Computed values

r2SCAN-L gives Sc<sub>2</sub>NS in R-3m a ΔE<sub>f</sub> of -2.05 eV per atom.

SevenNet-0+D3(BJ) (machine-learned potential) gives LaTaO<sub>4</sub> in Cmc2<sub>1</sub> a ΔE<sub>f</sub> of -3.33 eV per atom.

DFT-PBEsol gives HfZr<sub>3</sub>Ta<sub>4</sub>N<sub>4</sub> in I4mm a near-Fermi-level density of states (DOS, window half-width ≈ 0.4 eV) of 0.442 states/eV per atom.

PET-MAD-S 1.6 (machine-learned potential) predicts that Au<sub>2</sub>In<sub>2</sub>B in Immm has a lowest optical phonon frequency at Γ (imaginary shown as negative) of -169.8 cm-1.